Within DFT-r2SCAN, Hf$_{3}$ZrC$_{2}$Sb$_{2}$ in P3m1 is found to have an imaginary part of the dielectric constant due to interband transitions at 0.5 eV of 34, an imaginary part of the dielectric constant due to interband transitions at 0.75 eV of 34, an imaginary part of the dielectric constant due to interband transitions at 1 eV of 27, an imaginary part of the dielectric constant due to interband transitions at 1.25 eV of 23, an imaginary part of the dielectric constant due to interband transitions at 1.5 eV of 23 and an imaginary part of the dielectric constant due to interband transitions at 2 eV of 19.
BaNiIn$_{6}$ in P4/mmm was studied in DFT-r2SCAN, where its imaginary part of the dielectric constant due to interband transitions at 0.5 eV equals 60, its imaginary part of the dielectric constant due to interband transitions at 0.75 eV equals 42, its imaginary part of the dielectric constant due to interband transitions at 1 eV equals 26, its imaginary part of the dielectric constant due to interband transitions at 1.25 eV equals 21, its imaginary part of the dielectric constant due to interband transitions at 1.5 eV equals 23 and its imaginary part of the dielectric constant due to interband transitions at 2 eV equals 28.
Within DFT-r2SCAN, PdAg$_{3}$ in Pm$\bar{3}$m is found to have an imaginary part of the dielectric constant due to interband transitions at 3 eV of 8.5 and an imaginary part of the dielectric constant due to interband transitions at 5 eV of 3.7.
Within DFT-r2SCAN, La$_{2}$AuGa$_{3}$ in Fmmm is found to have an imaginary part of the dielectric constant due to interband transitions at 3 eV of 8.9 and an imaginary part of the dielectric constant due to interband transitions at 5 eV of 10.
Within DFT-r2SCAN, BaMgPt2In in I-4m2 is found to have an imaginary part of the dielectric constant due to interband transitions at 0.5 eV of 41, an imaginary part of the dielectric constant due to interband transitions at 0.75 eV of 43, an imaginary part of the dielectric constant due to interband transitions at 1 eV of 28, an imaginary part of the dielectric constant due to interband transitions at 1.25 eV of 26, an imaginary part of the dielectric constant due to interband transitions at 1.5 eV of 16 and an imaginary part of the dielectric constant due to interband transitions at 2 eV of 10.
Within DFT-r2SCAN, SrBi(CO3)2 in C2/c is found to have an imaginary part of the dielectric constant due to interband transitions at 0.5 eV of 0.29, an imaginary part of the dielectric constant due to interband transitions at 0.75 eV of 0.06, an imaginary part of the dielectric constant due to interband transitions at 1 eV of 0.03, an imaginary part of the dielectric constant due to interband transitions at 1.25 eV of 0.02, an imaginary part of the dielectric constant due to interband transitions at 1.5 eV of 0.01 and an imaginary part of the dielectric constant due to interband transitions at 2 eV of 0.01.
Mg$_{4}$VRh$_{5}$ in P4/mmm was studied in DFT-r2SCAN, where its imaginary part of the dielectric constant due to interband transitions at 0.5 eV equals 90, its imaginary part of the dielectric constant due to interband transitions at 0.75 eV equals 55, its imaginary part of the dielectric constant due to interband transitions at 1 eV equals 35, its imaginary part of the dielectric constant due to interband transitions at 1.25 eV equals 33, its imaginary part of the dielectric constant due to interband transitions at 1.5 eV equals 21 and its imaginary part of the dielectric constant due to interband transitions at 2 eV equals 18.
Within DFT-r2SCAN, CaPdAuGe$_{2}$ in I$\bar{4}$m2 is found to have an imaginary part of the dielectric constant due to interband transitions at 3 eV of 11 and an imaginary part of the dielectric constant due to interband transitions at 5 eV of 6.7.
NbRhPt in Cmcm was studied in DFT-r2SCAN, where its imaginary part of the dielectric constant due to interband transitions at 0.5 eV equals 71, its imaginary part of the dielectric constant due to interband transitions at 0.75 eV equals 53, its imaginary part of the dielectric constant due to interband transitions at 1 eV equals 38, its imaginary part of the dielectric constant due to interband transitions at 1.25 eV equals 35, its imaginary part of the dielectric constant due to interband transitions at 1.5 eV equals 37 and its imaginary part of the dielectric constant due to interband transitions at 2 eV equals 32.
Ba$_{2}$PdGe$_{6}$ in P$\bar{3}$m1 was studied in DFT-r2SCAN, where its imaginary part of the dielectric constant due to interband transitions at 3 eV equals 14 and its imaginary part of the dielectric constant due to interband transitions at 5 eV equals 8.6.
Within DFT-r2SCAN, Zr$_{2}$CuSi$_{4}$ in Cmcm is found to have an imaginary part of the dielectric constant due to interband transitions at 0.5 eV of 34, an imaginary part of the dielectric constant due to interband transitions at 0.75 eV of 35, an imaginary part of the dielectric constant due to interband transitions at 1 eV of 38, an imaginary part of the dielectric constant due to interband transitions at 1.25 eV of 29, an imaginary part of the dielectric constant due to interband transitions at 1.5 eV of 26 and an imaginary part of the dielectric constant due to interband transitions at 2 eV of 23.
Nb$_{12}$WSn$_{3}$ in Pmmm was studied in DFT-r2SCAN, where its imaginary part of the dielectric constant due to interband transitions at 3 eV equals 19 and its imaginary part of the dielectric constant due to interband transitions at 5 eV equals 11.
Au5AlBi intermetallic in P4/mmm was studied in DFT-r2SCAN, where its imaginary part of the dielectric constant due to interband transitions at 3 eV equals 8.2 and its imaginary part of the dielectric constant due to interband transitions at 5 eV equals 5.5.
Within DFT-r2SCAN, Cu2Au6Al in Fmmm is found to have an imaginary part of the dielectric constant due to interband transitions at 3 eV of 8.4 and an imaginary part of the dielectric constant due to interband transitions at 5 eV of 5.6.
Within DFT-r2SCAN, Mg2Ir3PdSi4 in P-4m2 is found to have an imaginary part of the dielectric constant due to interband transitions at 0.5 eV of 52, an imaginary part of the dielectric constant due to interband transitions at 0.75 eV of 53, an imaginary part of the dielectric constant due to interband transitions at 1 eV of 42, an imaginary part of the dielectric constant due to interband transitions at 1.25 eV of 36, an imaginary part of the dielectric constant due to interband transitions at 1.5 eV of 31 and an imaginary part of the dielectric constant due to interband transitions at 2 eV of 21.
Within DFT-r2SCAN, SrScMg$_{4}$ in F$\bar{4}$3m is found to have an imaginary part of the dielectric constant due to interband transitions at 3 eV of 14 and an imaginary part of the dielectric constant due to interband transitions at 5 eV of 1.8.